Task: estimate the PBEsol ΔSCF on r²SCAN+rVV10 geometries result for a C atom (in C8H24N4Ta; bonded to 3 H and N, and to Ti of the surface) of reacted Ta(NMe2)5 (split into C8H24N4Ta (on Si and Ti) and C2H6N (on Ti)) on pristine (001) facet of C54-type TiSi2 (at a coverage of 0.64/nm²) (remark: not checked against measurements; the thin slab distorts; the surface is metastable, as it has a lower form; other products may be lower).
Answer: ΔBE(C 1s) vs. C bonded to 3 H and N in Ta(NMe2)5(g), after adding the work function Φ of the adsorbate-free surface -0.84 eV

Task: estimate the scalar-relativistic PBE0 result for an isolated pair of neutral Al and Fe atoms (lowest electronic state found, head-on collision, by centre-of-mass energy) (remark: not checked against measurements).
Answer: minimum internuclear distance at a collision energy of 1 eV 1.778 angstrom, minimum internuclear distance at a collision energy of 3 eV 1.625 angstrom, minimum internuclear distance at a collision energy of 10 eV 1.388 angstrom, minimum internuclear distance at a collision energy of 30 eV 1.138 angstrom, minimum internuclear distance at a collision energy of 100 eV 0.883 angstrom and minimum internuclear distance at a collision energy of 300 eV 0.658 angstrom

Q: What does BEEF-vdW on rescaled rev-vdW-DF2 geometries give for outward diffusion of O at the Al/Ir-terminated IrAl(110) surface (2.0 O atoms/nm², from its most stable site 2.15 to 4.3 Å deep to that up to 2.15 Å deep) (remark: not checked against measurements; a whole plane shifted sideways, so it may depend on the slab's size)?
A: The Ea (overall, without ZPE) is 0.54 eV.

Q: What does r²SCAN+rVV10 give for the reaction O-H* + GaMe3 → O-GaMe2* + CH4 (first ligand exchange) on hydroxylated monoclinic ZrO2(-111), with 2.3 terminal OH, 2.3 bridging OH and 2.3 H2O per nm² (cell cross-section 1.33 nm² parallel to the surface)?
A: The difference in zero-point energy between the transition state and the separated reactants is -0.05 eV and the zero-point energy correction to the reaction energy from the separated reactants to the separated products is 0.01 eV.